Simulation summary

formula  functional  remark  result
SrBi2O4(100) [C2/m] grown on SrS2(112) [I4/mcm]  r²SCAN+rVV10  -  work of separation per unit area 0.575 J/m^2; smallest cross-interface atomic separation 2.66 Å; interface dipole (ID) -0.549 eV
C2/m TaAs2(20-1) on Im-3m V(100)  r²SCAN+rVV10  -  work of separation per unit area 3.51 J/m^2; smallest cross-interface atomic separation 2.40 Å; contact potential difference V_CPD 1.54 eV
Pt(001)/Sr-ended orthorhombic perovskite-type SrHfO3(101) stack  r²SCAN+rVV10  this method failed a lab check: a work of adhesion's change between two substrates  interface separation energy 1.58 J/m^2; work of adhesion (capped at twice the metal surface energy) 1.58 J/m^2; equilibrium contact angle 112 degrees
I4/mmm Ba2ZrO4(110) on C2/c Nb2O5(100)  r²SCAN+rVV10  -  work of separation per unit area 1.67 J/m^2; smallest cross-interface atomic separation 1.92 Å; interface dipole (ID) -2.14 eV
ZrN(100) [Fm-3m] grown on CoPt(001) [P4/mmm]  r²SCAN+rVV10  -  work of separation per unit area 2.95 J/m^2; smallest cross-interface atomic separation 2.38 Å; contact potential difference V_CPD -3.00 eV
Mo3B2(201) [P4/mbm] grown on B6P(10-11) [R-3m]  r²SCAN+rVV10  this method failed a lab check: work of separation  work of separation per unit area 3.81 J/m^2
F-43m CuI(100) on P-4m2 AlInP2(100) [zincblende (110)]  r²SCAN+rVV10  -  work of separation per unit area 0.788 J/m^2; smallest cross-interface atomic separation 2.24 Å; interface dipole (ID) 0.814 eV
SrSe(100) [Fm-3m] grown on In4Te3(010) [Pnnm]  r²SCAN+rVV10  -  work of separation per unit area 0.273 J/m^2; smallest cross-interface atomic separation 3.35 Å; interface dipole (ID) -0.953 eV
Fddd TiSi2(010) on Fm-3m Ni(111)  r²SCAN+rVV10  -  work of separation per unit area 3.94 J/m^2; smallest cross-interface atomic separation 2.18 Å; contact potential difference V_CPD -0.386 eV
Fm-3m SrO(100) on R-3m B(01-12), fit 2  r²SCAN+rVV10  -  work of separation per unit area 1.84 J/m^2; smallest cross-interface atomic separation 1.47 Å
Pnma MoO3(100) on I-42d CuBSe2(101)  r²SCAN+rVV10  -  work of separation per unit area 0.542 J/m^2; smallest cross-interface atomic separation 1.87 Å; interface dipole (ID) 2.04 eV
Y2SiO5(10-1) [C2/c] grown on Lu2SiO5(10-1) [C2/c], coincidence cell 2  r²SCAN+rVV10  -  work of separation per unit area 2.71 J/m^2; smallest cross-interface atomic separation 2.14 Å; interface dipole (ID) -0.382 eV